{"compound": "the gas-phase silylation Pt(CH3)2(cod) + Si2H6 → Pt(SiH3)(CH3)(cod) + SiH3CH3", "system": "cod: 1,5-cyclooctadiene", "method": "ωB97X-D3(BJ)", "length of the newly formed Pt–Si bond in the first product [Å]": 2.31, "MBO(Pt–Si) for the new bond in the first product": 0.96, "Hirshfeld atomic charge of platinum in product 1 [e]": 0.25, "new Si–C bond length in the second product [Å]": 1.87, "Mayer bond index for the Si-C bond formed in the second product": 1.10, "Hirshfeld charge on Si in the second product [e]": 0.31}